First-principles data

Within DFT-r2SCAN, Ni6Co5Pt (space group Pm) is found to have a density of states within about 0.4 eV of the Fermi level of 0.991 states/eV per atom, a spin polarisation near the Fermi level of -71.04 %, a largest spin moment on one atom of 2.020 μB and an energy of mixing from NiPt and NiCo in the P2/m structure of 16.86 meV/atom.
Within rev-vdW-DF2, zirconium at the tantalum position (next to 3 Ge, 5 Si, 2 Ta and 2 Ti) in ordered TaTi3Si2.5Ge1.5 (space group Pm) (1-in-4 replacement) is found to have a density of states within about 0.4 eV of the Fermi level of 0.586 states/eV per atom.
Within DFT-PBEsol, a neutral gallium vacancy defect (14-fold site) in Lu5Ga3O (space group Fmmm) (36-atom supercell) is found to have a density of states within about 0.4 eV of the Fermi level of 0.652 states/eV per atom.
Within HISS, palladium at the copper position in L12 Au3Cu (Pd doping level: 25%) is found to have a density of states within about 0.4 eV of the Fermi level of 0.231 states/eV per atom.
Within DFT-HSE06, a neutral Ir-on-Zn antisite in Sr2IrZn (space group R3m) (28-atom cell) is found to have a density of states within about 0.4 eV of the Fermi level of 0.504 states/eV per atom.
Within HSE12s, ScPt4Al3 (space group R-3m) is found to have a density of states within about 0.4 eV of the Fermi level of 0.259 states/eV per atom.
Within SG4, a neutral yttrium vacancy defect in CaY6Se8 (space group Fm-3m) (60-atom supercell) (remark: doubtful) is found to have a density of states within about 0.4 eV of the Fermi level of 0.335 states/eV per atom.
A neutral H interstitial in PdAu (space group C2/m) (36-atom cell) was studied in DFT-r2SCAN (remark: doubtful: the average over energy may be far from the value at the Fermi level itself, and can even change the other way), where its density of states within about 0.4 eV of the Fermi level equals 0.741 states/eV per atom.
A two-dimensional structure of TiMoSe4 was studied in DFT-r2SCAN, where its density of states within about 0.4 eV of the Fermi level equals 0.541 states/eV per atom.
Ti5NiSb3 (space group P63/mcm) was studied in r2SCAN+SOC, where its density of states within about 0.4 eV of the Fermi level equals 0.718 states/eV per atom.
Within optB88-vdW, a neutral platinum antisite on the calcium site in SrCa2Pt8Pd (space group C2/m) (36-atom supercell) is found to have a density of states within about 0.4 eV of the Fermi level of 0.661 states/eV per atom.
Within SG4, the neutral hydrogen interstitial in Ta2W4Mo (space group R-3m) (28-atom supercell) is found to have a density of states within about 0.4 eV of the Fermi level of 0.387 states/eV per atom.
Within r2SCAN+D3(BJ), Ti8C5 (space group R-3m) (remark: doubtful: the average over energy may be far from the value at the Fermi level itself, and can even change the other way) is found to have a density of states within about 0.4 eV of the Fermi level of 0.466 states/eV per atom.
Ag substituting for Si in Co3Si (space group P63/mmc) (1 in 6) was studied in DFT-PBEsol (remark: doubtful: the cells may be in different spin or electronic states, so their differences needn't come from the stated change), where its density of states within about 0.4 eV of the Fermi level equals 1.307 states/eV per atom.
Within DFT-HSE06, silver at the magnesium position in MgY4AuZn2 (space group R-3m) (1-in-4 replacement) is found to have a density of states within about 0.4 eV of the Fermi level of 0.575 states/eV per atom.
A neutral copper vacancy defect in Ir3Cu (space group C2/m) (36-atom supercell) was studied in DFT-PBEsol, where its density of states within about 0.4 eV of the Fermi level equals 0.942 states/eV per atom.
Pd8InSn2 (space group Immm) was studied in N12, where its density of states within about 0.4 eV of the Fermi level equals 0.339 states/eV per atom.
Within AM05, Ni5AuCu2In4 (space group P3m1) is found to have a density of states within about 0.4 eV of the Fermi level of 0.526 states/eV per atom.
Within DFT-r2SCAN, a neutral cobalt vacancy defect in NbMnCoGa (space group F-43m) (32-atom supercell) (remark: doubtful: the average over energy may be far from the value at the Fermi level itself, and can even change the other way) is found to have a density of states within about 0.4 eV of the Fermi level of 0.834 states/eV per atom.
The neutral nitrogen interstitial in IrCu2Al3 (space group P4/mmm) (24-atom supercell) was studied in HSEsol, where its density of states within about 0.4 eV of the Fermi level equals 0.214 states/eV per atom.
Tin at the antimony position (site 1 of 2) in Sc8BiSb5 (space group I-4) (1-in-10 replacement) was studied in DFT-r2SCAN, where its density of states within about 0.4 eV of the Fermi level equals 0.941 states/eV per atom.
Within SOGGA, Pt3PdNi2Si6 (space group Pmm2) is found to have a density of states within about 0.4 eV of the Fermi level of 0.265 states/eV per atom.
Within vdW-DF3-opt1, gold at the cadmium position (site 2 of 3) in Cd5HgO6 (space group C2/m) (1-in-15 replacement) is found to have a density of states within about 0.4 eV of the Fermi level of 0.078 states/eV per atom.
Within r2SCAN+rVV10, Pt5PbSi (space group P4/mmm) is found to have a density of states within about 0.4 eV of the Fermi level of 0.202 states/eV per atom.
Within vdW-DF-cx, TaMo3CN3 (space group P3m1) is found to have a density of states within about 0.4 eV of the Fermi level of 0.337 states/eV per atom.
A neutral Pt vacancy (site 3 of 5) in Mg3Pt12Ge (space group P4/mmm) (32-atom cell) was studied in DFT-HSE06, where its density of states within about 0.4 eV of the Fermi level equals 0.523 states/eV per atom.
Within DFT-r2SCAN, tin at the silicon position (site 3 of 3) in ordered Ge1.5Si1.5C2 (space group C2) (1-in-15 replacement) is found to have a density of states within about 0.4 eV of the Fermi level of 0.120 states/eV per atom.
Within rVV10, TaNiTe2 (space group Pmna) is found to have a density of states within about 0.4 eV of the Fermi level of 0.488 states/eV per atom.
Within DFT-HSE06, a neutral sulfur vacancy defect (site 4 of 7) in Nb3MoS7Se (space group R3m) (36-atom supercell) is found to have a density of states within about 0.4 eV of the Fermi level of 0.404 states/eV per atom.
A neutral Co vacancy (14-fold site) in FeCoAl (space group P3m1) (36-atom cell) was studied in DFT-r2SCAN, where its density of states within about 0.4 eV of the Fermi level equals 0.640 states/eV per atom, its spin polarisation near the Fermi level equals -41.84 %, its net spin moment of the cell equals 39.36 μB and its largest spin moment on one atom equals 2.867 μB.
Within r2SCAN+rVV10, beryllium at the cobalt position in C15 TiCo2 (space group Fd-3m) (1-in-16 replacement) is found to have a density of states within about 0.4 eV of the Fermi level of 1.278 states/eV per atom.
Zr2AlN (space group C2/m) was studied in DFT-PBEsol, where its density of states within about 0.4 eV of the Fermi level equals 0.379 states/eV per atom, its shear modulus (Hill average) equals 85.91 GPa, its Young's modulus (Hill average) equals 215.5 GPa, its Poisson's ratio (Hill average) equals 0.254, its longitudinal speed of sound in a polycrystal equals 6.726 km/s and its transverse speed of sound in a polycrystal equals 3.862 km/s.